Simulation summary

Compound & Symmetry & System & Functional & Remark & Result \\
\hline
otherwise clean silicon(001) with the 2×1 reconstruction & - & reaction CH3* + H* → CH4(g) (recombinative desorption) at facing atoms of two dimer rows (Si-CH3 and Ge-H), 2.36 nm² cell & HSE06-D3(BJ)//r2SCAN+rVV10 & r2SCAN+rVV10 missed its lab check on barriers; a bare dimer is flat rather than buckled in some state; a spin crossing wasn't calculated & energy barrier 2.72 eV \\
non-crystalline In-Zn oxide of metal composition In:Zn = 1:2 & - & Zn atom (bonded to 4 O; to 3 O without the defect; 3.73 Å from the defect) at an O vacancy holding two H (charge 0; as two H on metals; the missing O was bonded to 2 In and 1 Zn; nearest metals Zn at 1.8 Å, In at 1.9 Å, In at 2.4 Å, In at 3.1 Å and Zn at 3.6 Å) & HSE06 on r2SCAN geometries & such values missed their lab check; a learned potential made the glass & ⁶⁷Zn NMR quadrupolar coupling parameter C_Q 45.4 MHz \\
La$_{2}$O$_{3}$ in non-crystalline form & - & reaction La-O + H2 → La-H + H-O of one molecule with one La-O bond, at one 2.41 Å bond picked as typical, with the attacked La bonded to 7 O, and the leaving O to 3 La at angles of 104° and 122° to the bond & transition-state theory on r2SCAN+rVV10 & not checked against measurements; a learned potential made the glass; other bonds change too; the search is unsure in glasses with a metal; the attacked bond doesn't fully break; includes a lasting rearrangement of the glass; the product is barely a minimum; no tunnelling or back reaction & log10 of the rate in s⁻¹, normalized per bond, at the equilibrium gas loading for 1 bar and 400 °C -1.1; log10 of the rate in s⁻¹, normalized per bond, at the equilibrium gas loading for 1 bar and 900 °C 2.1 \\
Hf–N bond cleavage in HfF$_{3}$-NH$_{2}$ (a cluster model of an oxidized hafnium nitride surface) by HCl in aqueous solution & - & 3 further explicit waters, etchant at 1 mol/L, its parts already together, a path on which the metal first binds the new group & PBE0-D3(BJ)/SMD//B3LYP-D4 & this method missed its lab check; the change with temperature is unreliable; the metal has fewer neighbors than in many solids, so may react far more easily than its film; the metal may hold too few waters; ωB97M-V's barriers on metals are below measured ones & log10 of the Eyring rate constant per bond (s⁻¹) at 80 °C and 1 M preassociated etchant 5.3 \\
4H-SiC & P6$_{3}$mc & Cl-on-C substitution adjacent to a Si antisite on the C site, 4H polytype, charge +2, spin 1/2, on the hexagonal site of C and the quasi-cubic site of C, about Cs symmetry, nucleus: Si with 4 C at 1.88 to 1.92 Å and 1 Si at 2.62 Å, 2.62 Å from the atom with the most spin & DD-PBE0 on HSE06 geometries & the isotropic part lacks core polarization & ²⁹Si isotropic hyperfine coupling constant -0.13 MHz; ²⁹Si anisotropic HFCC A$_{aniso}$ (A∥ = A$_{iso}$ + 2A_aniso) -1.50 MHz \\
non-crystalline Ga-Zn oxide of metal composition Ga:Zn = 2:1 & - & O atom (bonded to 3 Ga; 2.88 Å from the defect) at interstitial H (charge -1; as H on metal; nearest metals Ga at 1.6 Å, Ga at 3.3 Å, Ga at 3.4 Å, Ga at 3.5 Å and Ga at 3.5 Å) & r²SCAN & such values missed their lab check; a learned potential made the glass; usually not the lowest form at this charge & ¹⁷O quadrupole coupling constant (C_Q) 5.39 MHz; electric field gradient asymmetry parameter 0.31 \\
amorphous Hf2Si2O5N2 & - & reaction Hf-O + NH3 → Hf-NH2 + H-O of one molecule with one Hf-O bond, at one 2.33 Å bond picked as typical, with the attacked Hf bonded to 5 O and 2 N, and the leaving O to 1 Si and 2 Hf at angles of 87° and 108° to the bond & PBE0-D3(BJ) on r2SCAN+rVV10 geometries & not checked against measurements; a learned potential made the glass; other bonds change too; the search is unsure in glasses with a metal & pre-reaction complex (PRC) formation energy from the free gas molecule and the empty glass host 0.02 eV \\
clean aluminum (111) surface & - & ordered monolayer of the sulfonic acid C6H6O3S (R-SO3H → RSO3* + ½ H2, R = phenyl), 4.15 molecules per nm², 2 per cell & rev-vdW-DF2 & this kind of calculation missed its lab check; such changes were mostly too negative; a thicker slab binds a little more weakly & work function change upon coating -1.73 eV \\
low-cristobalite SiO$_{2}$(101) carrying 4.9 single silanol (≡Si–OH) sites per nm² & - & etch step (*O)2TiF2 + HF(g) + H2O(g) → (*O)TiF3 + *OH + H2O(g) (HF breaking the Ti-O back bond, with H2O as the proton's relay; once the site has reacted with 1 HF; Ti in place of the reacting Si atom; the site also has a dative bond to *OH), 1.63 nm² cell & HSE06-D3(BJ)//r2SCAN+rVV10 & the path runs on past a lower adduct & theoretical thin-slab band gap including surface states after the reaction step and removal of any gaseous product 5.19 eV; highest occupied orbital energy ε$_{HOMO}$ of the slab relative to E$_{vac}$ (post-step, any volatile product removed) -8.96 eV; E$_{LUMO}$ − E$_{vac}$ of the slab (after the step, any gaseous product desorbed) -3.77 eV \\
Mo(C$_{6}$H$_{6}$)$_{2}$* → Mo(cyclo[CCHCHCHCHCH])(C$_{6}$H$_{6}$)* + H* on CO-precovered Mo(110) (9.1 CO/nm²) & - & 1.75 nm² cell & harmonic transition-state theory on optB88-vdW//rev-vdW-DF2 & the same calculation in rev-vdW-DF2 missed its lab check on clean surfaces' barriers; the barrier may be too low, as DFT didn't follow the whole path; any barrier to entering the layer is left out; DFT didn't follow the whole path; may be too fast, as any rise to the separated fragments isn't counted & log10 of the reactive uptake coefficient at 300 °C, excluding site blocking by the layer 0.0 \\
Mo3Al & Pm-3n & dissolved Co, rich limits set by the pure elements or spontaneous vacancies, ignoring other compounds & r²SCAN & this method missed its lab check; this route is in doubt & equilibrium activation energy Q for diffusion via Mo vacancies in the Mo-rich limit, measured from its lowest-energy site 6.67 eV; activation energy for Mo-vacancy-mediated diffusion at equilibrium under Al-rich conditions, referenced to the most stable site 5.68 eV \\
Ta$_{5}$N$_{6}$ & P6$_{3}$/mcm & In$_{\mathrm{i}}$ migration & PBEsol on r2SCAN geometries & not checked against measurements; a lower path may be missing; may be a little too low, as the path may rely on the cell's periodic images & migration barrier in all three dimensions 6.46 eV; solution energy at the highest saddle point, relative to bulk In 11.24 eV; diffusion barrier between interstitial sites, excluding paths that rest on a host atom's site 14.35 eV \\
monoclinic HfO2 & P21/c & Mg on Hf's site next to W on Hf's site, charge -2, spin 1, about C1 symmetry, nucleus: O with 2 Hf at 2.04 to 2.09 Å and 1 W at 2.06 Å, 2.06 Å from the atom with the most spin & DD-PBE0 on HSE06 geometries & - & ¹⁷O A$_{iso}$ 2.27 MHz; A$_{dip}$(¹⁷O) (A∥ = A$_{iso}$ + 2A_dip) -2.79 MHz; C$_{Q}$(¹⁷O) -2.82 MHz; Voronoi spin population of the atom 0.083 electrons \\
hydrogen-passivated Si(100)-2×1 surface with one H bonded to each dimer Si atom & - & reaction Si-H* + InCl3 → Si-InCl2* + HCl (ligand exchange on a hydrogen-ended surface), 1.18 nm² cell & r2SCAN+rVV10 & not checked against measurements; a higher saddle may lie on the way; other bonds change too & ΔE‡ relative to the adsorbed reactants 1.06 eV; transition-state energy relative to the separated reactants 0.33 eV; reverse barrier from the adsorbed products 0.74 eV; overall barrier for reaction and desorption, taken as the largest uphill energy difference from any earlier to any later state 1.06 eV \\
aqueous [Sc(SO4)2(H2O)4]⁻ & - & pentagonal bipyramidal, singlet, ligand bound by 3 sulfuryl O; ligand, in any protonation state: sulfate & ωB97M-V/SMD//B3LYP-D4 with no outer waters & - & energy of the highest occupied molecular orbital -10.059 eV; E(LUMO) (may correspond to a diffuse state) 0.528 eV; implicit-solvent free energy of solvation -484.6 kJ/mol; dipole moment about the center of mass 24.58 D \\
Si$_{2}$H$_{6}$ on Si-terminated C54 TiSi$_{2}$(111) with preadsorbed CH$_{3}$ (10.3 nm⁻²) & - & 1.36 nm² cell & rev-vdW-DF2 & this method missed its lab check on clean surfaces; the surface itself rearranges; the layer rearranges into a lower form than its reference; an adsorbed state may be short-lived; the layer has a lower arrangement that the search missed; may include a further rebuilding of the surface; it binds differently on the clean surface & shift in adsorption energy vs. the clean surface (positive if weaker) 0.27 eV \\